Calculated properties

We ran DFT-r2SCAN on the trigonal CoNi2Si4Ti2 (11-20) surface in P3m1, no. 156 (5.8 Å thick film) and found that its WF is 4.42 eV. We ran DFT-PBEsol on V substituting for Sn in Cu2HgSnTe4 in I-42m (1 in 4) (remark: doubtful) and found that its energy of substitution is 0.70 eV. We ran PBEsol+DMFT on a (10-10) surface slab of SnTi2 (approximately 8 Å thick, with Si on the outermost Sn sites) and found that its highest long-lived on-site d-electron moment in the paramagnetic (PM) phase is 0.570 Bohr magnetons, its maximum instantaneous local moment of a d shell is 1.760 Bohr magnetons and its quasiparticle mass renormalisation is 1.412. When Sr2CdPAs in Cmc21 is calculated with DFT-HSE06, the enthalpy of formation is -1.06 eV per atom. When the neutral point defect V_Se in monoclinic Ge6S3SeTe2 in Pm, no. 6 (cell size N_atoms = 48) is calculated with HISS+SOC, the theoretical largest eigenvalue gap in the neighborhood of the Fermi level is 0.371 eV and the theoretical energy separation between the highest filled and lowest empty states is 0.371 eV. When the point defect Al_Ge (next to 6 Cu and 3 Rh) in hexagonal CuGeRh in P-62m, no. 189 (substitution level 1/9) is calculated with DFT-PBEsol (remark: doubtful: it relaxed to a cell whose proportions differ from the given one's by over 8%), the DOS within ~0.4 eV of E_F is 0.351 states/eV per atom. When the orthorhombic B3Nb2 (001) surface in Cmcm, no. 63 (6.2 Å thick film) is calculated with DFT-PBEsol, the DOS within ~0.2 eV of E_F is 0.378 states/eV per atom. We ran DFT-PBEsol on orthorhombic Ag3Al2Au in Amm2, no. 38 and found that its DOS within ~0.4 eV of E_F is 0.238 states/eV per atom and its energy of mixing ΔE_mix (reference states: Au2Al and Ag2Al, both in space group I4/mmm) is -15.81 meV per atom. We ran DFT-PBEsol on the neutral point defect V_Sn (site 2 of 2) in tetragonal Ag12InSn3 in P4/mmm, no. 123 (cell size N_atoms = 32) (remark: doubtful) and found that its DOS within ~0.4 eV of E_F is 0.319 states/eV per atom. When the point defect Pb_Nb in rhombohedral Mg4N8Nb3Zr in R-3m, no. 166 (substitution level 1/6) is calculated with DFT-PBEsol, the energy of substitution is 6.45 eV. We ran DFT-HSE06 on a (110) surface slab of BaCaZn (approximately 11 Å thick, with Eu on the outermost Ba sites) and found that its net magnetic moment μ is 1.22 μ_B/atom. When the point defect Al_Ga in monoclinic Ga2O7Si2 in P21/c, no. 14 (substitution level 1/8) is calculated with GW (G0W0 from HSE06), the theoretical largest eigenvalue gap in the neighborhood of the Fermi level is 7.353 eV and the theoretical energy separation between the highest filled and lowest empty states is 7.353 eV. We ran rev-vdW-DF2 on a 2D form of monoclinic HfMoSe10Sn3 in Cm, no. 8 (1L) and found that its DOS within ~0.2 eV of E_F is 0.253 states/eV per atom. We ran AM05 on the point defect Pt_Co (3-fold site) in orthorhombic B2Co5Si in Fmmm, no. 69 (substitution level 1/20) and found that its DOS within ~0.4 eV of E_F is 1.046 states/eV per atom, its electron spin polarization in an energy window around E_F is -21.42 %, its total spin moment per cell is 6.27 Bohr magnetons and its maximum local spin moment is 0.531 Bohr magnetons. We ran SevenNet-0 (machine-learned potential) on hexagonal CsRbSe4Y2 in P-6m2, no. 187 and found that its enthalpy of formation is -1.76 eV per atom. We ran DFT-PBEsol on the (100) surface of Ag4Cu in P4/nmm (5.7 Å film) and found that its average nearest-neighbor distance is 2.635 angstrom, its separation of the film's two opposite outermost atomic planes is 5.367 angstrom and its shortest interatomic contact is 2.387 angstrom. We ran DFT-HSE06 on BaZn2Bi2 in P-3m1 and found that its DOS within ~0.2 eV of E_F is 0.047 states/eV per atom. When Ba4PbAt4 in C2/m is calculated with DFT-r2SCAN, the electron band mass is 0.44 mₑ. We ran SOGGA on the tetragonal Al5MgSc4 (101) surface in P4/mmm, no. 123 (6.2 Å thick film) and found that its WF is 3.77 eV. We ran DFT-HSE06 on monoclinic Mo4S2Se5Te in Pm, no. 6 and found that its hole effective mass (harmonic mean over directions) is 0.927 mₑ. We ran DFT-r2SCAN on triclinic CdHg5Te6 in P1, no. 1 and found that its length of lattice vector a is 4.653 angstrom, its b-axis lattice constant is 8.042 angstrom and its lattice constant c is 12.28 angstrom. When the tetragonal IrSn4 (100) surface in P4/nbm, no. 125 (6.3 Å thick film) is calculated with DFT-r2SCAN (remark: doubtful), the DOS within ~0.2 eV of E_F is 0.522 states/eV per atom. When a neutral Cu interstitial in Cs2Pt2NiSe4 in Fmmm (36-atom cell, from the pure elements) is calculated with DFT-HSE06 (remark: doubtful: it includes the strain energy of another functional's geometry), the formation energy is 2.21 eV. We ran DFT-r2SCAN on Al substituting for Ga (5-fold site) in Y3Au7Ga4 in P-1 (1 in 8) and found that its DOS within ~0.4 eV of E_F is 0.455 states/eV per atom.